At the ωB97X-D3(BJ) level, the transition state of the gas-phase ligand exchange BCl3 + SiH2Cl2 → BHCl2 + SiHCl3 (singlet path) shows a bond-breaking B···Cl distance of 1.91 Å, a Mayer bond order of the breaking B–Cl bond of 0.86, a bond-breaking Si···H distance of 1.65 Å, a Mayer bond order of the breaking Si–H bond of 0.49, a B···H separation in the nascent bond of 1.30 Å and a Mayer bond index for the forming B-H bond of 0.48.
At the ωB97X-D3(BJ) level, the gas-phase ligand-exchange TS for RhCl3 + BH3 → RhHCl2 + BH2Cl (step 2 of the 2-step singlet mechanism) shows a distance between the B and Cl atoms that become bonded in the reaction of 1.91 Å and a Mayer bond order of the B–Cl bond formed in the reaction of 0.84.
According to ωB97X-D3(BJ), the gas-phase ligand-exchange TS for BCl3 + Zn(C2H5)2 → BCl2CH2CH3 + Zn(C2H5)Cl (on the S = 0 spin surface) has a bond-breaking B···Cl distance of 1.79 Å, a Mayer bond order of the breaking B–Cl bond of 1.18, a bond-breaking Zn···C distance of 2.01 Å, a Mayer bond order of the breaking Zn–C bond of 0.81, a B···C separation in the nascent bond of 2.49 Å and a Mayer bond index for the forming B-C bond of 0.20.
At the ωB97X-D3(BJ) level, the prereaction complex for the ligand exchange MoOCl3(g) + BH3(g) → MoH(O)Cl2(g) + BH2Cl(g) (in the doublet electronic state) shows a distance between the B and Cl atoms that become bonded in the reaction of 3.62 Å and a Mayer bond order of the B–Cl bond formed in the reaction of 0.00.